DFT results

At the DFT (r2SCAN) level, NiCoCaSi2(101) [I-4m2, #119] (Ca-terminated, with Co beneath) shows a workfunction of 2.4 eV.
According to r2SCAN with HSE06 band edges, a Ta vacancy (V(Ta)) in sulvanite-type TaCu3S4 (remark: further charges may be stable) has an unpaired electron count at charge +1 of 0.00, an unpaired electron count at charge 0 of 1, an unpaired electron count at charge -1 of 2, an unpaired electron count at charge -2 of 1 and an unpaired electron count at charge -3 of 0.00.
At the hybrid DFT (HSE06) level, a Cu interstitial defect complexed with a C atom occupying an O lattice site (Cu(i)–C(O)) in monoclinic HfO2 [P2_1/c, #14] (remark: the host may rearrange around C_O–Cu_i(+4); a level of C_O–Cu_i may be missing) shows a pair binding energy for C(O)^{•••} + Cu(i)^{•} → (C(O)-Cu(i))^{••••} (energy cost of separating the pair) of 0.11 eV.
At the r2SCAN with HSE06 band edges level, a Mg vacancy (V(Mg)) in olivine-type Mg2SiSe4 (site 4c at 0.23 0.25 0.49) (remark: further charges may be stable) shows a (0/2+) defect level above the top of the valence band of 0.27 eV, a (0/2+) defect level below the bottom of the conduction band of 2.80 eV, a (2-/1-) defect level above the top of the valence band of 1.09 eV and a (2-/1-) defect level below the bottom of the conduction band of 1.98 eV.
According to r2SCAN+rVV10, the (100) surface of Sr2CdAs2 [Cmc21] (ending in Sr2CdAs2 over Sr2CdAs2, from the bulk band edges) has an ionisation energy of 4.0 eV.
According to hybrid DFT (HSE06), the (110) surface of CaGe2O5 [P-1] (ending in 2 O over O, from the bulk band edges) has a conduction band minimum below the vacuum level of 3.4 eV.
At the r2SCAN with HSE06 band edges level, Zn on the Hg site (Zn(Hg)) in ordered Hg0.5Zn0.5S [Pmn2_1, #31] (in the growth that favours it most) shows an E_form at the VBM (q = 0) of -0.08 eV.
At the r2SCAN+rVV10 level, a self-trapped hole polaron in kesterite SnZnAg2Te4 (remark: no self-trapped carrier was found) shows a self-trapping energy E_ST of 0.00 eV.
At the r2SCAN+rVV10 level, VTe3 [Cmcm] shows a formation energy of -0.2 eV/atom.
At the r2SCAN+rVV10 with HSE06 band edges level, Ba on the Sr site (Ba(Sr)) in Sr2BaAs2 [P-3m1, #164] shows an unpaired electron count at charge +1 of 1 and an unpaired electron count at charge 0 of 0.00.
At the r2SCAN with HSE06 band edges level, Li on Hg's site in Cu2HgSnSeS3 [Cm] (in the growth that favours it most) shows a ΔH_f (E_F = E_VBM + E_g/2) of 0.30 eV.
According to DFT (r2SCAN), a neutral Hf vacancy in Hf2O(PO4)2 [Cmce] (Hf-rich) has an E_f (unrelaxed) of 20.30 eV and a change in total magnetic moment of 2 Bohr magnetons.